Calculated properties

Q: What does PBE give for tetragonal C2Cd2Co3Ni3 (P4mm) (+1.5% biaxial strain in (110), no Poisson relaxation)?
A: The density of states N(E) averaged over approximately EF ± 0.2 eV is 0.830 states/eV per atom, the DOS spin polarization near EF is 13.82 %, the highest spin magnetic moment among all atomic sites is 0.479 μ_B, the strain energy Es is 6.657 meV atom⁻¹ and the average in-plane normal stress (+ tensile, − compressive) is 5.849 GPa.

Task: estimate the r²SCAN result for NiCu2 (I4/mmm) (remark: doubtful).
Answer: density of states N(E) averaged over approximately EF ± 0.2 eV 0.586 states/eV per atom

Q: What does PW91 give for β-NbRu?
A: The density of states N(E) averaged over approximately EF ± 0.2 eV is 1.591 states/eV per atom and the Fermi-surface average of vF is 3.095 10⁵ m/s.

Task: estimate the r²SCAN result for tetragonal Cd2SSe (P4/mmm) (at p = 2 GPa) (remark: doubtful).
Answer: density of states N(E) averaged over approximately EF ± 0.2 eV 0.021 states/eV per atom

Task: estimate the PBE result for orthorhombic MnNi2Pt (Pmm2) (-2.4% biaxial strain in (010), no Poisson relaxation).
Answer: density of states N(E) averaged over approximately EF ± 0.2 eV 0.911 states/eV per atom, DOS spin polarization near EF 7.87 %, highest spin magnetic moment among all atomic sites 3.298 μ_B, strain energy Es 20.02 meV atom⁻¹ and average in-plane normal stress (+ tensile, − compressive) -11.17 GPa

Task: estimate the r2SCAN+D3(BJ) result for β-In2Se3 (R-3m) (remark: doubtful).
Answer: density of states N(E) averaged over approximately EF ± 0.2 eV 0.053 states/eV per atom

Task: estimate the PBEsol result for tetragonal FeMnNi3Pd3 (P4mm) (-0.5% biaxial strain parallel to (001)).
Answer: density of states N(E) averaged over approximately EF ± 0.2 eV 0.689 states/eV per atom, DOS spin polarization near EF -38.38 %, highest spin magnetic moment among all atomic sites 3.627 μ_B, strain energy Es 0.562 meV atom⁻¹ and average in-plane normal stress (+ tensile, − compressive) -1.111 GPa

Task: estimate the rev-vdW-DF2 result for trigonal AgB2C2Na (P-3m1) (at the lattice parameters of CuAgB2C2).
Answer: density of states N(E) averaged over approximately EF ± 0.2 eV 0.234 states/eV per atom

Q: What does PBE give for trigonal SbTe2 (P-3m1) (at the lattice parameters of NiTe2)?
A: The density of states N(E) averaged over approximately EF ± 0.2 eV is 0.433 states/eV per atom and the Fermi-surface average of vF is 12.07 10⁵ m/s.

Task: estimate the PW91 result for monoclinic GeNi4Si3 (Pm).
Answer: density of states N(E) averaged over approximately EF ± 0.2 eV 0.275 states/eV per atom

Q: What does revTPSS give for CaCdAlSi2 (P3m1) (on the lattice of SrCdAlSi2)?
A: The density of states N(E) averaged over approximately EF ± 0.2 eV is 0.378 states/eV per atom.

Q: What does PBEsol give for hexagonal Cu6Ir3Pt (P-6m2) (+2.4% biaxial strain in (0001), no Poisson relaxation)?
A: The density of states N(E) averaged over approximately EF ± 0.2 eV is 1.016 states/eV per atom and the average in-plane normal stress (+ tensile, − compressive) is 11.91 GPa.